Computed values

Crystal  Space group  Case  Method  Remark  Result
cubic Y₄Bi₃  I4̄3d, #220  -  optB88-vdW  -  density of states within about 0.4 eV of the Fermi level 0.933 states/eV per atom
orthorhombic Co₃Cu₅  Fmmm, #69  -  EAM (force field)  -  volume 11.5 Å³ per atom
Nb5Si3  Fmmm  Cr substituting for Si (9-fold site), 1 in 12  rMS-RPBEl  doubtful: it includes the strain energy of another functional's geometry  substitution energy 3.42 eV
tetragonal Cu₆TaVTe₈  P4̄m2, #115  -  SCAN  doubtful: it includes the strain energy of another functional's geometry  formation energy -0.28 eV per atom